{"formula": "Sr3V5S11", "sg": "C2/c", "xc": "r2SCAN", "energy above hull [meV/atom]": 34, "cohesive energy [eV/atom]": 4.79, "density [g/cm³]": 3.74}